compound & system & method & remark & result \\
\hline
asymmetric 50° (-3 0 1)/(-5 -1 8) GB in C11b-MoSi$_{2}$ & - & r2SCAN + Landauer transport & this method missed its lab check on pure metals' clean boundaries; sensitive to the cell, as the crystal has few channels; a form of nearly equal energy has another resistance & Sharvin-corrected specific resistance 53.9 fΩ m²; mean electron reflection probability for incidence from the (-3 0 1) grain 85.8 %; mean electron reflection probability for incidence from the (-5 -1 8) grain 87.9 %; Landauer conductance per unit area 0.01611 ×10¹⁵ S/m² \\
(33-68)[1-100] symmetric tilt GB in hcp Ru & - & PBEsol + Landauer transport & the same calculation in r2SCAN missed its lab check & Sharvin-corrected specific resistance 0.655 fΩ m²; average probability of electron reflection 53.0 %; Landauer conductance per unit area 0.8088 ×10¹⁵ S/m² \\
V(110)/Rh(111) bcc/fcc interface & layers bottom-up, max. strain 2.5%, close-packed directions parallel & PBEsol + Landauer transport & the same calculation in r2SCAN missed its lab check; an idealized interface; its magnetic state is unsure & Sharvin-corrected specific resistance 0.652 fΩ m²; mean reflection coefficient for electrons arriving from the bottom V layer 57.8 %; R̄ (incident from top Rh) 59.2 %; Landauer conductance per unit area 0.8967 ×10¹⁵ S/m² \\
Σ25 (430)[001] symmetric tilt grain boundary in CsCl-type IrAl & - & PBEsol+SOC + Landauer transport & the same calculation in r2SCAN missed its lab check on pure metals' clean boundaries; a lower structure may exist; may not be converged & Sharvin-corrected specific resistance 5.10 fΩ m²; average probability of electron reflection 61.0 %; Landauer conductance per unit area 0.1197 ×10¹⁵ S/m² \\